Calculated properties

At the PBEsol level, the (10-10) Mo3RbSe3 surface (P6_3/m) (t_film = 8.0 Å) shows a surface energy σ of 0.16 J/m².
According to PBEsol, the (010) Cu3NiCo3 surface (Imm2) (t_film = 7.0 Å) has a surface energy σ of 2.40 J/m².
According to PET-OMat-S (machine-learned potential), the (100) NiPt2Fe surface (I-4m2) (t_film = 5.6 Å) has a surface energy σ of 2.10 J/m².
At the r²SCAN level, the (100) surface of SnGeSSe (Pmmn) (8.0 Å film) (remark: doubtful: it includes the strain energy of another functional's geometry) shows a surface energy σ of 0.05 J/m².